Computed values

We ran rev-vdW-DF2//r2SCAN+rVV10 on the reaction O-H* + SiMe3Cl + NH3 → O-SiMe3* + NH3·HCl (first ligand exchange) on α-cristobalite SiO2(101) with 4.9 single silanols per nm² (1.63 nm² cell) (remark: r2SCAN+rVV10 missed its lab check on barriers; a higher saddle may lie on the way; the saddle covers only a later part of the step) and found that its activation barrier from the start of the path is 1.16 eV, its E<sub>TS</sub> − E(separated reactants) is -0.40 eV and its E<sub>b</sub>,rev referenced to the adsorbed products is 1.23 eV.